At the transition-state theory on r2SCAN+rVV10 level, the reaction C7H5O* + H2 → benzaldehyde + H* at a full inhibitor layer of benzaldehyde (bound by benzaldehyde → C7H5O* + ½ H2; 2.5 per nm²) on clean (0001) surface of ruthenium (1.57 nm² cell, gas at 10 Pa) (remark: this method missed its lab check on layers' densities and losses) shows a log10(k_−1/s⁻¹) for the reverse step at 250 °C of 7.2, an E_a for desorption of the gaseous product (Arrhenius, 250 °C) of 3.29 eV, a log10 of the pre-exponential factor for product desorption in s⁻¹ at 250 °C of 20.0, a log10 of the desorption rate constant of the gaseous product in s⁻¹ at 250 °C of -11.7 and a log10 γ (γ = reaction probability per collision) at 250 °C of -21.1.

At the transition-state theory on optB88-vdW//r2SCAN+rVV10 level, the reaction MoOF4 → MoF4* + O* at a full inhibitor layer of bis(dimethylamino)dimethylsilane (bound by SiMe2(NMe2)2 → SiC4H12N* + C2H6N*; 1.3 per nm²) on bare W(110) (1.48 nm² cell, gas at 10 Pa) (remark: not checked against measurements; from a constrained structure, not a true saddle; the top may be a constrained point on the way into the layer; with estimated vibrations) shows a log10(k_−1/s⁻¹) for the reverse step at 400 °C of 2.2.

At the transition-state theory on r2SCAN+rVV10 level, the reaction 2 C2H5S* → C4H10S* + S* at a full inhibitor layer of ethanethiol (bound by EtSH → C2H5S* + ½ H2; 5.0 per nm²) on bare TiN(100) (1.78 nm² cell) (remark: this method missed its lab check on layers' densities and losses; other bonds change too; the products may lie far above their lowest places; with estimated vibrations) shows a log10(k_−1/s⁻¹) for the reverse step at 250 °C of -0.1.

According to transition-state theory on r2SCAN+rVV10, the reaction C4H11O3Si* + H2 → Si(nBu)(OH)3 + H* at a full inhibitor layer of butyltrihydroxysilane (bound by Si(nBu)(OH)3 → SiC4H11O3* + ½ H2; 5.4 per nm²) on bare Cu(111) (1.48 nm² cell, gas at 10 Pa) (remark: this method missed its lab check on layers' densities and losses; may be too slow, as its settled product isn't used; the reference surface relaxed to a lower form; the saddle may be that of another motion; the top comes before the co-reactant splits) has a log10(k_−1/s⁻¹) for the reverse step at 250 °C of 6.3 and a log10 γ (γ = reaction probability per collision) at 250 °C of -14.4.

At the transition-state theory on r2SCAN+rVV10 level, the reaction O-H* + HfCl4 → O-HfCl3* + HCl at a full inhibitor layer of trimethoxy(propyl)silane (bound by Si(nPr)(OMe)3 + H* → SiC5H13O2* + CH4O; 2.0 per nm²), less one molecule per cell, on a-WO3 surface (4.1 OH nm⁻²) representing the native oxide of tungsten (1.46 nm² cell, gas at 10 Pa) (remark: not checked against measurements; an unconfirmed saddle; one patch of a glass that a learned potential made; other bonds change too; with estimated vibrations) shows a log10(k_−1/s⁻¹) for the reverse step at 250 °C of 7.2.

At the transition-state theory on r2SCAN+rVV10 level, the reaction C6H17N2Si* → CH2* + C5H15N2Si* at a full inhibitor layer of bis(dimethylamino)dimethylsilane (bound by SiMe2(NMe2)2 → SiC6H17N2* + ½ H2; 1.2 per nm²) on clean (111) surface of platinum (1.67 nm² cell) (remark: this method missed its lab check on layers' densities and losses; the products may lie far above their lowest places; with estimated vibrations) shows a log10(k_−1/s⁻¹) for the reverse step at 250 °C of 0.8.

According to transition-state theory on HSE06-D3(BJ)//r2SCAN+rVV10, the reaction N-H* + Mn(iPr-amd)2 → N-Mn(iPr-amd)* + HiPr-amd (Mn(iPr-amd)2 = bis(N,N'-diisopropylacetamidinato)manganese) on amorphous Si3N4 with 4.3 NH2 and 4.3 NH per nm² (2.33 nm² cell, gas at 10 Pa) (remark: r2SCAN+rVV10 missed its lab check on sticking probabilities; a higher saddle may lie on the way; its edge-sharing tetrahedra may be unusually reactive; one patch of a glass that a learned potential made; the slab has a lower form) has a log10(k_−1/s⁻¹) for the reverse step at 250 °C of 11.7 and a log10 γ (γ = reaction probability per collision) at 250 °C of -0.5.

At the transition-state theory on rev-vdW-DF2//r2SCAN+rVV10 level, the reaction [C4H10O3P]H* + HfI4 → [C4H10O3P]HfI3* + HI at a full inhibitor layer of butylphosphonic acid (bound by BuPO3H2 + OH* → PC4H10O3* + H2O; 3.3 per nm²) on OH-terminated amorphous HfO2 (6.7 OH nm⁻²) (1.19 nm² cell, gas at 10 Pa) (remark: not checked against measurements; from a constrained structure, not a true saddle; one patch of a glass that a learned potential made; the top may be a constrained point on the way into the layer; with estimated vibrations) shows a log10(k_−1/s⁻¹) for the reverse step at 250 °C of 7.8.